DFT results

Within r2SCAN, Cu2Al in I4/mmm is found to have a C13 of 118.6 GPa, a C33 of 213.1 GPa, a C44 of 111.5 GPa and a VRH Poisson's ratio of 0.349. In experiments on UAsSe (P4/nmm), the ordered moment is 1.36 μB (for U, neutron diffraction). Within PBEsol, UAsSe in P4/nmm, tetragonal is found to have a C13 of 51.62 GPa, a C33 of 148.3 GPa, a C44 of 56.27 GPa, a largest on-site spin moment of 1.976 μB, a VRH Poisson's ratio of 0.270 and an aggregate compressional wave velocity V$_P$ of 4.034 km/s. PtAs in P6$_3$/mmc, hexagonal was studied in AM05, where its C13 equals 121.3 GPa, its C33 equals 328.4 GPa, its C44 equals 13.80 GPa and its VRH Poisson's ratio equals 0.420. Within PBEsol, NaLiNb$_2$Te$_4$ in P-3m1, trigonal is found to have a C13 of 32.78 GPa, a C33 of 79.67 GPa, a C44 of 30.92 GPa, a VRH Poisson's ratio of 0.242, an aggregate compressional wave velocity V$_P$ of 3.887 km/s and a transverse elastic wave velocity in the polycrystal of 2.267 km/s. Within r2SCAN, CdInAsS in R3m, rhombohedral is found to have a C13 of 36.89 GPa, a C33 of 103.1 GPa, a C44 of 19.92 GPa, a VRH Poisson's ratio of 0.324, an aggregate compressional wave velocity V$_P$ of 4.197 km/s and a transverse elastic wave velocity in the polycrystal of 2.142 km/s. Within PBEsol, Fe$_6$GaIn in P4/mmm, tetragonal (lattice fixed to that of Fe$_6$GaAl) is found to have a C13 of 212.4 GPa, a C33 of 271.1 GPa, a C44 of 153.2 GPa, a largest on-site spin moment of 2.312 μB and a VRH Poisson's ratio of 0.346. Within PBEsol+D3(BJ), LaFI2 in P63/mmc is found to have a C13 of 18.99 GPa, a C33 of 54.67 GPa, a C44 of 17.87 GPa and a VRH Poisson's ratio of 0.272. As measured, UAs2 (P4/nmm) has an ordered moment of 1.6 μB (for U, 4.2 K). uranium diarsenide in P4/nmm, tetragonal was studied in PBEsol, where its C13 equals 59.56 GPa, its C33 equals 183.8 GPa, its C44 equals 58.59 GPa, its largest on-site spin moment equals 1.220 μB, its VRH Poisson's ratio equals 0.260 and its aggregate compressional wave velocity V$_P$ equals 4.347 km/s. Mn$_2$V$_3$Pt$_2$Ni$_3$ in P4/mmm, tetragonal was studied in r2SCAN (remark: doubtful), where its C13 equals 165.5 GPa, its C33 equals 262.5 GPa, its C44 equals 112.6 GPa, its largest on-site spin moment equals 3.997 μB, its VRH Poisson's ratio equals 0.300 and its aggregate compressional wave velocity V$_P$ equals 5.253 km/s. Ag2AuAl in P4/mmm was studied in r2SCAN, where its C13 equals 104.8 GPa, its C33 equals 131.3 GPa, its C44 equals 38.82 GPa, its VRH Poisson's ratio equals 0.380, its aggregate compressional wave velocity V$_P$ equals 3.817 km/s and its transverse elastic wave velocity in the polycrystal equals 1.679 km/s. Within r2SCAN, BaCuPSe$_4$ in I-4, tetragonal is found to have a C13 of 25.43 GPa, a C33 of 26.77 GPa, a C44 of 11.91 GPa, a VRH Poisson's ratio of 0.342, an aggregate compressional wave velocity V$_P$ of 3.138 km/s and a transverse elastic wave velocity in the polycrystal of 1.538 km/s. Within HSE06, kesterite Cu2ZnGeS4 in I-4 is found to have a C13 of 62.11 GPa, a C33 of 107.5 GPa, a C44 of 48.79 GPa, a VRH Poisson's ratio of 0.298, an aggregate compressional wave velocity V$_P$ of 5.341 km/s and a transverse elastic wave velocity in the polycrystal of 2.866 km/s. SrCuO2 in P4/mmm (on the lattice of SrAgO2) was studied in PBEsol, where its C13 equals 15.39 GPa, its C33 equals 132.6 GPa, its C44 equals 35.11 GPa, its VRH Poisson's ratio equals 0.232, its aggregate compressional wave velocity V$_P$ equals 4.784 km/s and its transverse elastic wave velocity in the polycrystal equals 2.827 km/s. Within PBEsol, Zr$_2$FeIn$_3$ in P6$_3$/mmc, hexagonal (lattice fixed to that of Zr$_2$FeAl$_3$) is found to have a C13 of 158.5 GPa, a C33 of 391.4 GPa, a C44 of 124.7 GPa, a VRH Poisson's ratio of 0.291, an aggregate compressional wave velocity V$_P$ of 6.353 km/s and a transverse elastic wave velocity in the polycrystal of 3.446 km/s. Ga$_2$SiSe in I-42d, tetragonal was studied in PBEsol, where its C13 equals 45.01 GPa, its C33 equals 96.26 GPa, its C44 equals 43.13 GPa, its median photon energy of the optical transitions equals 3.352 eV, its VRH Poisson's ratio equals 0.266 and its aggregate compressional wave velocity V$_P$ equals 4.915 km/s. Hf$_2$C in P-3m1, trigonal (lattice fixed to that of Ta$_2$C) was studied in r2SCAN, where its C13 equals 149.7 GPa, its C33 equals 463.9 GPa, its C44 equals 70.32 GPa, its VRH Poisson's ratio equals 0.312, its aggregate compressional wave velocity V$_P$ equals 5.274 km/s and its transverse elastic wave velocity in the polycrystal equals 2.756 km/s. InAlPBi in P3m1, trigonal was studied in r2SCAN, where its C13 equals 30.64 GPa, its C33 equals 111.5 GPa, its C44 equals 17.94 GPa, its VRH Poisson's ratio equals 0.318, its aggregate compressional wave velocity V$_P$ equals 3.769 km/s and its transverse elastic wave velocity in the polycrystal equals 1.947 km/s. strontium indium sulfide in I422, tetragonal was studied in PBEsol, where its C13 equals 16.77 GPa, its C33 equals 108.8 GPa, its C44 equals 16.26 GPa, its VRH Poisson's ratio equals 0.263, its aggregate compressional wave velocity V$_P$ equals 3.834 km/s and its transverse elastic wave velocity in the polycrystal equals 2.173 km/s. MnFe2Pt9 in P4/mmm was studied in PBEsol (remark: not the ground state), where its C13 equals 203.4 GPa, its C33 equals 351.1 GPa, its C44 equals 123.1 GPa, its largest on-site spin moment equals 3.785 μB, its VRH Poisson's ratio equals 0.326 and its aggregate compressional wave velocity V$_P$ equals 4.584 km/s. Fe2Ir2Co2GaSi in P-4m2 was studied in LDA, where its C13 equals 242.8 GPa, its C33 equals 312.2 GPa, its C44 equals 101.2 GPa, its largest on-site spin moment equals 2.757 μB, its local orbital moment on the most magnetic species equals 0.092 μB and its VRH Poisson's ratio equals 0.368. Within PBEsol, Ag$_3$Mn$_3$VS$_8$ in R-3m, rhombohedral is found to have a C13 of 60.02 GPa, a C33 of 108.5 GPa, a C44 of 5.29 GPa, a largest on-site spin moment of 3.219 μB and a VRH Poisson's ratio of 0.393. Within r2SCAN, TiPd in P4/nmm, tetragonal is found to have a C13 of 131.2 GPa, a C33 of 197.8 GPa, a C44 of 80.40 GPa and a VRH Poisson's ratio of 0.353. Ru$_4$Co$_5$ in I4/mmm, tetragonal was studied in r2SCAN, where its C13 equals 175.8 GPa, its C33 equals 343.6 GPa, its C44 equals 162.1 GPa, its largest on-site spin moment equals 1.981 μB, its VRH Poisson's ratio equals 0.284 and its aggregate compressional wave velocity V$_P$ equals 6.019 km/s. Within r2SCAN, BaMgSbH in P4/nmm, tetragonal is found to have a C13 of 23.83 GPa, a C33 of 31.11 GPa, a C44 of 29.77 GPa, a VRH Poisson's ratio of 0.216, an aggregate compressional wave velocity V$_P$ of 3.718 km/s and a transverse elastic wave velocity in the polycrystal of 2.237 km/s. wurtzite beryllium telluride in P6$_3$mc, hexagonal was studied in r2SCAN, where its C13 equals 21.37 GPa, its C33 equals 140.2 GPa, its C44 equals 35.06 GPa, its VRH Poisson's ratio equals 0.213, its aggregate compressional wave velocity V$_P$ equals 4.814 km/s and its transverse elastic wave velocity in the polycrystal equals 2.907 km/s. Al6As5Sb in P3m1 was studied in PBEsol, where its C13 equals 35.90 GPa, its C33 equals 134.3 GPa, its C44 equals 32.56 GPa, its VRH Poisson's ratio equals 0.269, its calculated Vickers hardness (empirical relation) equals 5.622 GPa and its aggregate compressional wave velocity V$_P$ equals 5.550 km/s. Mg$_2$ZrGeO$_6$ in R3, rhombohedral was studied in r2SCAN, where its C13 equals 117.5 GPa, its C33 equals 315.8 GPa, its C44 equals 108.9 GPa, its VRH Poisson's ratio equals 0.269, its aggregate compressional wave velocity V$_P$ equals 8.273 km/s and its transverse elastic wave velocity in the polycrystal equals 4.651 km/s. Within PBEsol, LaFe2Ge in P63/mmc is found to have a C13 of 45.63 GPa, a C33 of 139.9 GPa, a C44 of 23.80 GPa, a largest on-site spin moment of 1.409 μB, a VRH Poisson's ratio of 0.316 and an aggregate compressional wave velocity V$_P$ of 4.721 km/s. WC$_2$ in R-3m, rhombohedral was studied in PBEsol, where its C13 equals 275.5 GPa, its C33 equals 710.5 GPa, its C44 equals 32.84 GPa, its VRH Poisson's ratio equals 0.386, its aggregate compressional wave velocity V$_P$ equals 6.266 km/s and its transverse elastic wave velocity in the polycrystal equals 2.702 km/s. BaLa$_2$Ir in R-3m, rhombohedral (lattice fixed to that of BaLa$_2$Co) was studied in PBEsol, where its C13 equals 14.61 GPa, its C33 equals 43.95 GPa, its C44 equals 6.19 GPa, its VRH Poisson's ratio equals 0.334, its aggregate compressional wave velocity V$_P$ equals 2.375 km/s and its transverse elastic wave velocity in the polycrystal equals 1.187 km/s. BiSF in P6$_3$mc, hexagonal (lattice fixed to that of BiSeF) was studied in rev-vdW-DF2, where its C13 equals 16.60 GPa, its C33 equals 6.53 GPa, its C44 equals 7.93 GPa, its VRH Poisson's ratio equals 0.261, its aggregate compressional wave velocity V$_P$ equals 2.237 km/s and its transverse elastic wave velocity in the polycrystal equals 1.272 km/s. Within r2SCAN, SrNiTeO$_6$ in P312, trigonal is found to have a C13 of 62.44 GPa, a C33 of 135.1 GPa, a C44 of 46.33 GPa, a VRH Poisson's ratio of 0.290, an aggregate compressional wave velocity V$_P$ of 5.980 km/s and a transverse elastic wave velocity in the polycrystal of 3.253 km/s.